DFT results

gas-phase ion-pair formation e⁻ + NEt → CH3CHN⁺ (rearranged) + H⁻ + e⁻, parent molecule: ethylnitrene by r2SCAN-D4//ωB97X-D3(BJ) (remark: not checked against measurements) => thermochemical threshold energy at 0 K 7.26 eV
gas-phase DEA reaction GeBr₃ + e⁻ → GeBr₂⁻ + Br by ωB97M-V//ωB97X-D3(BJ) (remark: not checked against measurements) => thermochemical threshold energy at 0 K -0.24 eV
gas-phase dissociative electron attachment e⁻ + SeCl(NMe2) → SeCl + NMe2⁻ by CCSD(T)//ωB97X-D3(BJ) (remark: not checked against measurements) => thermochemical threshold energy at 0 K 1.89 eV
the gas-phase dissociative electron attachment e⁻ + WOBr2 → WOBr⁻ + Br by r2SCAN-D4//ωB97X-D3(BJ) (remark: not checked against measurements; a ground state's spin is unsure) => thermochemical threshold energy at 0 K 2.61 eV
ionizing collision of an electron with a free PF₂Br molecule producing PFBr + F⁺ + 2e by ωB97M-V//ωB97X-D3(BJ) (remark: not checked against measurements) => thermochemical threshold energy at 0 K 22.73 eV
gas-phase dissociative ionization e⁻ + WPhCl5 → WCl5 + Ph⁺ + 2 e⁻ by PBE0-D3(BJ)//ωB97X-D3(BJ) (remark: not checked against measurements) => thermochemical threshold energy at 0 K 9.70 eV
the gas-phase dissociative electron attachment e⁻ + GeHMe2 → GeMe2⁻ + H by B2GP-PLYP-D3(BJ)//ωB97X-D3(BJ) (remark: not checked against measurements) => thermochemical threshold energy at 0 K 1.76 eV
gas-phase dissociative electron attachment e⁻ + C6F5 → C6F4 (SMILES Fc1c#cc(F)c(F)c1F) + F⁻, parent molecule: pentafluorophenyl radical by PBE0-D3(BJ)//ωB97X-D3(BJ) (remark: not checked against measurements) => thermochemical threshold energy at 0 K 0.86 eV